Simulation summary

Crystal  System  Theory  Remark  Result
substitutional Sn at a lattice site 2.2 Å below the stepped Rh(211) surface  -  RPBE on rescaled rev-vdW-DF2 geometries  the same calculation in rev-vdW-DF2 missed its lab check on pure metals  energy change on replacing one rhodium atom with tin (source: solid α-tin, sink: solid rhodium) -0.73 eV; energy of segregation from the corresponding site 4.5 Å deep to this site (negative if favorable) -0.38 eV
As in place of one Si atom in the top plane of the Mo/Si-terminated tetragonal MoSi2(110) surface  -  r2SCAN+rVV10 on rescaled rev-vdW-DF2 geometries  the same calculation in rev-vdW-DF2 missed its lab check on pure metals  ΔE_sub (As from AsH3(g) − 3/2 H2(g), Si to Si(s)) -0.46 eV; energy of segregation from the corresponding site 4.5 Å deep to this site (negative if favorable) -0.66 eV
Ni in place of one Si atom 3.5 Å below the Ni-terminated δ-Ni2Si(100) surface  axes b < a < c  RPBE on rescaled rev-vdW-DF2 geometries  the same calculation in rev-vdW-DF2 missed its lab check on pure metals; the clean slab may be magnetic  energy of substituting an atom from ferromagnetic solid nickel for silicon, with the removed atom going to solid silicon 1.73 eV
substitutional Zn on one Si site 0.4 Å below the Si-terminated TaSi2(10-12) surface  -  BEEF-vdW on rescaled rev-vdW-DF2 geometries  the same calculation in rev-vdW-DF2 missed its lab check on pure metals  formation energy of substitutional Zn on the Si site (referenced to the elemental solids) 0.58 eV; energy of segregation from the corresponding site 4.2 Å deep to this site (negative if favorable) -0.52 eV
Ni/Si-terminated NiSi(111) with one Ni atom 1.7 Å below the surface replaced by Nb  b < a < c setting  r2SCAN+rVV10 on rescaled rev-vdW-DF2 geometries  the same calculation in rev-vdW-DF2 missed its lab check on pure metals; metastable, as a structure with a displaced host atom lies lower  energy to replace one nickel atom with niobium, using solid niobium and ferromagnetic solid nickel as reservoirs 1.34 eV; energy of segregation from the corresponding site 4.0 Å deep to this site (negative if favorable) -0.45 eV
substitutional Sb (Ru site, 2.2 Å deep) in Ru/Si-terminated RuSi(110) (CsCl prototype)  -  RPBE on rescaled rev-vdW-DF2 geometries  the same calculation in rev-vdW-DF2 missed its lab check on pure metals; metastable, as a structure with a displaced host atom lies over 1 eV lower  ΔE_sub (Sb from SbH3(g) − 3/2 H2(g), Ru to Ru(s)) 3.41 eV; energy of segregation from the corresponding site 4.2 Å deep to this site (negative if favorable) -1.03 eV
stepped Ir(211) slab with one P-for-Ir substitution in its topmost atomic plane  -  rev-vdW-DF2  this method missed its lab check on pure metals  ΔE_sub (P from PH3(g) − 3/2 H2(g), Ir to Ir(s)) -2.00 eV; energy of segregation from the corresponding site 4.6 Å deep to this site (negative if favorable) -3.07 eV
substitutional Sb at a lattice site 0.8 Å below the stepped Ru(10-15) surface  -  RPBE on rescaled rev-vdW-DF2 geometries  the same calculation in rev-vdW-DF2 missed its lab check on pure metals  ΔE_sub (Sb from SbH3(g) − 3/2 H2(g), Ru to Ru(s)) -2.31 eV; energy of segregation from the corresponding site 3.9 Å deep to this site (negative if favorable) -2.15 eV
substitutional Hf atom in the top layer of Cu(111)  -  r2SCAN+rVV10 on rescaled rev-vdW-DF2 geometries  the same calculation in rev-vdW-DF2 missed its lab check on pure metals  formation energy of substitutional Hf on the Cu site (referenced to the elemental solids) 0.27 eV; energy of segregation from the corresponding site 4.1 Å deep to this site (negative if favorable) -0.18 eV
N in place of one Si atom 5.1 Å below the Si-terminated C49-TiSi2(021) surface  axes a < c < b, N relaxes off the site  r2SCAN+rVV10 on rescaled rev-vdW-DF2 geometries  the same calculation in rev-vdW-DF2 missed its lab check on pure metals; the real surface would probably be partly covered by its own adatoms  ΔE_sub (N from NH3(g) − 3/2 H2(g), Si to Si(s)) 2.99 eV
single As-for-Co substitution 3.8 Å under the terminating Si plane of CoSi2(111)  -  r2SCAN+rVV10 on rescaled rev-vdW-DF2 geometries  the same calculation in rev-vdW-DF2 missed its lab check on pure metals; the thin clean slab is slightly more stable with its upper planes slid  incorporation energy of As in place of Co (As supplied by gaseous AsH3 minus 3/2 H2, removed atom added to the ferromagnetic Co crystal) 1.45 eV
F_Mo in Mo(100) (site depth 3.0 Å)  relaxed F position: off-site  RPBE on rescaled rev-vdW-DF2 geometries  the same calculation in rev-vdW-DF2 missed its lab check on pure metals  E_sub (F from HF(g) − ½H2(g), Mo to Mo(s)) 3.77 eV; energy of segregation from the corresponding site 4.6 Å deep to this site (negative if favorable) -0.65 eV
single As-for-Pt substitution 1.0 Å under the terminating Si plane of PtSi(011)  indexed with b < a < c, As off-site after relaxation  RPBE on rescaled rev-vdW-DF2 geometries  the same calculation in rev-vdW-DF2 missed its lab check on pure metals  ΔE_sub (As from AsH3(g) − 3/2 H2(g), Pt to Pt(s)) 1.05 eV; energy of segregation from the corresponding site 4.0 Å deep to this site (negative if favorable) -1.71 eV
substitutional O atom in the top layer of Pd(111)  relaxed O position: off-site  rev-vdW-DF2  this method missed its lab check on pure metals; metastable, as the impurity lies lower away from the site  substitution energy of O for Pd (O referenced to gas-phase H2O minus H2, Pd to solid Pd) 2.21 eV; energy of segregation from the corresponding site 4.5 Å deep to this site (negative if favorable) -1.14 eV
S_Ni defect 0.2 Å beneath the Al/Ni-terminated (110) surface of NiAl  relaxed S position: off-site  r2SCAN+rVV10 on rescaled rev-vdW-DF2 geometries  the same calculation in rev-vdW-DF2 missed its lab check on pure metals  substitution energy E_sub with μ_S = E(H2S) − E(H2) in the gas phase and μ_Ni from FM bulk Ni -0.81 eV; energy of segregation from the corresponding site 4.2 Å deep to this site (negative if favorable) -3.62 eV
Sn_Si defect 0.6 Å beneath the Co/Si-terminated (100) surface of CoSi  relaxed Sn position: off-site  r2SCAN+rVV10 on rescaled rev-vdW-DF2 geometries  the same calculation in rev-vdW-DF2 missed its lab check on pure metals; the slab may have a lower magnetic state; the clean slab may be magnetic  energy change on replacing one silicon atom with tin (source: solid α-tin, sink: solid silicon) 1.04 eV